Simulation summary

| compound | symmetry | system | theory | result |
|---|---|---|---|---|
| Cu1 F6 Li1 Sr1 | P312 | chlorine dopant on a fluorine site (Cl_F), 1/18 substitution | v2-sregTM | total spin moment per cell 6 μB; largest local magnetic moment (spin contribution) 1.155 μB |
| Hg3AsS4Br | P63mc | Tl substituting for Hg, 1 in 12 | MACE-MPA-0 (machine-learned potential) | substitution energy E_sub 0.08 eV |